DFT results

## Co$_5$Pd in No. 164
DFT-PBEsol results
density of states within about 0.2 eV of the Fermi level: 1.091 states/eV per atom
spin polarisation near the Fermi level: -70.77 %
largest spin moment on one atom: 1.719 μB

## InYAl in No. 189
DFT-PBEsol results
density of states within about 0.2 eV of the Fermi level: 0.665 states/eV per atom

## MnBr2Cl in Ama2
r²SCAN+rVV10 results
density of states within about 0.2 eV of the Fermi level: 0.633 states/eV per atom
spin polarisation near the Fermi level: 100 %
largest spin moment on one atom: 3.888 μB

## HCl in Fm-3m, at 1.5 GPa
rev-vdW-DF2 results
density of states within about 0.2 eV of the Fermi level: 0.326 states/eV per atom
mean Fermi velocity: 3.104 10⁵ m/s
enthalpy relative to the Pnma structure: 1095 meV/atom

## Ta$_3$V$_2$Ni in No. 65
DFT-r2SCAN results
density of states within about 0.2 eV of the Fermi level: 1.090 states/eV per atom

## TaRuCo$_2$ in No. 139
DFT-r2SCAN results
density of states within about 0.2 eV of the Fermi level: 0.713 states/eV per atom
mean Fermi velocity: 3.330 10⁵ m/s

## Co$_3$Ga in No. 221, +2% biaxial strain in the (001) plane, other dimensions held
DFT-r2SCAN results
density of states within about 0.2 eV of the Fermi level: 1.100 states/eV per atom
mean Fermi velocity: 2.971 10⁵ m/s
spin polarisation near the Fermi level: -66.63 %
largest spin moment on one atom: 1.832 μB

## Mo4GaSiC2 in P-6m2
DFT-r2SCAN results
density of states within about 0.2 eV of the Fermi level: 0.512 states/eV per atom

## MgCoSn in No. 129
DFT-HSE06 results
density of states within about 0.2 eV of the Fermi level: 0.231 states/eV per atom
spin polarisation near the Fermi level: 17.27 %
largest spin moment on one atom: 2.083 μB

## IrCo$_2$Cu$_2$Al in No. 44, at 3 GPa
DFT-HSE06 results
density of states within about 0.2 eV of the Fermi level: 0.268 states/eV per atom
spin polarisation near the Fermi level: -8.83 %
largest spin moment on one atom: 2.197 μB

## La4GeAsTe2 in P2/m, +0.5% biaxial strain in the (010) plane
DFT-HSE06 results
density of states within about 0.2 eV of the Fermi level: 0.286 states/eV per atom
energy relative to the unstrained cell: 0.614 meV/atom
mean in-plane stress, positive in tension: 0.582 GPa

## SnTe in Pm-3m, at 2 GPa
DFT-r2SCAN results
density of states within about 0.2 eV of the Fermi level: 0.638 states/eV per atom
mean Fermi velocity: 8.080 10⁵ m/s